Computed values

TASK predicts that a V_N–F complex near the Al2O3/GaN(0001) interface (0.9 Å into the GaN from interface 2, the N face, (000-1), of GaN against Al2O3) (remark: one site in one model; shallow levels aren't counted) has a stable charge state at the VBM of GaN of 2 e and an equilibrium charge state with E_F at the conduction band edge of GaN of 0.00 e.
HSE06 predicts that a V_N–H complex near the Al2SiO5/GaN(0001) interface (0.8 Å into the GaN from interface 2, the N face, (000-1), of GaN against Al2SiO5) (remark: one site in one model; shallow levels aren't counted; the passivant doesn't stay bonded at the defect; includes a wider rearrangement of the stack; its depth differs with its charge) has a stable charge state at the VBM of GaN of 4 e and an equilibrium charge state with E_F at the conduction band edge of GaN of 0.00 e.
r²SCAN gives an N vacancy near the interface of Si3N4 on the polar faces of GaN (3.7 Å into the amorphous Si3N4 from interface 1, the Ga face, (0001), of GaN against Si3N4, at a site bonded to 3 Si) (remark: one site in one model; shallow levels aren't counted; a nearby site is lower; a lower state of another sort isn't counted; the defect moves or rebonds away from this site; includes a wider rearrangement of the stack; probably a metastable form) a stable charge state at the VBM of GaN of 3 e.
HISS gives an N dangling bond (backed by three Ga) with added F near the interface of SiO2 on the polar faces of GaN (1.1 Å into the GaN from interface 2, the N face, (000-1), of GaN against SiO2) (remark: one site in one model; shallow levels aren't counted; a lower structure may be missing; the passivant doesn't stay bonded at the defect; the defect moves or rebonds away from this site; the carrier is trapped on other atoms nearby) a stable charge state at the VBM of GaN of 1 e and an equilibrium charge state with E_F at the conduction band edge of GaN of -2 e.
TASK predicts that gallium vacancy in the vicinity of the interface between a pseudomorphic Al0.5Ga0.5N layer and GaN(0001) (1.0 Å into the Al0.5Ga0.5N from interface 2, the N face, (000-1), of GaN against Al0.5Ga0.5N, at a site bonded to 4 N) (remark: one site in one model; shallow levels aren't counted) has a stable charge state at the VBM of GaN of 0.00 e and an equilibrium charge state with E_F at the conduction band edge of GaN of -3 e.